GaN(10-10), with one OH on each top Ga and one H on each top N, etch step *Ga + *NH2 + HF(g) → *Ga-F + NH3(g) (HF turning NH2 into NH3; once the site has reacted with 1 HF), 0.99 nm² cell | r²SCAN+rVV10 (remark: the saddle covers only a later part of the step) | Ga-F distance at the transition state (a bond that the reaction forms) 3.41 Å | N-H distance at the transition state (a bond that the reaction forms) 1.89 Å | fluorine–hydrogen separation in the transition state for the bond that breaks 0.95 Å | N-Ga distance at the transition state (a bond that the reaction breaks, shorter of two) 2.00 Å | N-Ga distance at the transition state (a bond that the reaction breaks, longer of two) 3.39 Å | lower limit for the imaginary reaction-coordinate frequency of the activated complex 317 cm^-1